PBEsol gives rutile manganous fluoride (P42/mnm, no. 136) a volumetric mass density of 3.938 g/cm^3, a mean nearest-neighbour distance of 2.093 angstrom, a cell parameter a of 4.878 angstrom, a c-axis lattice parameter of 3.294 angstrom and a ⟨d_NN⟩ (Mn site, 6-fold coordination) of 2.120 angstrom. When it is measured, the density is 3.98 g/cm³ (single crystal) and a = 4.87, c = 3.31 Å (tetragonal). PBEsol gives Co3Ni3Cu (Cm, no. 8) (in the unit cell of Co3Pt3Cu) a net magnetization of 1.1 μB per atom. HSE03 predicts that Sc2Al3SiGe (P-1) (+3% biaxial strain in the (001) plane) has a DOS within ~0.4 eV of E_F of 0.275 states/eV per atom. PBEsol predicts that ordered Ge0.5Si3.5C (Cm, no. 8) has a calculated bandgap of 0.0 eV. TASK predicts that Hf2SnS5Se (P3m1, no. 156) (biaxially strained by -1.5% in the (0001) plane) has a hole effective mass (harmonic mean over directions) of 0.353 m_0. PBEsol gives MnFe4Co4Ni (P4mm, no. 99) (in the unit cell of MnFe4Pt4Ni) a mean nearest-neighbour distance of 2.603 angstrom and a ⟨d_NN⟩ (Co site, 12-fold coordination) of 2.635 angstrom. PET-MAD-S 1.6 (machine-learned potential) gives SrCd2N2 (P-3m1, no. 164) an arithmetic mean of the Voigt and Reuss shear moduli of 49.60 GPa, a Young's modulus (Voigt–Reuss–Hill average) of 126.7 GPa, an elastic stiffness coefficient c11 of 165.3 GPa, an elastic stiffness coefficient c12 of 53.97 GPa, an elastic stiffness coefficient c13 of 71.28 GPa and an elastic stiffness coefficient c33 of 129.4 GPa. r2SCAN predicts that Cu3Al (P63/mmc, no. 194) has a formation energy from the elements of -0.2 eV atom⁻¹. When Cu3Al (phase not stated) is measured, the formation enthalpy is -16.8 kcal/mol (298 K).